Simulation summary

* trigonal Sn2Pb2SSe3 (P3m1, #156): LDA electron band mass 0.29 m_0
* Cd2HgZnTe4 (Cm): WC electron band mass 0.03 m_0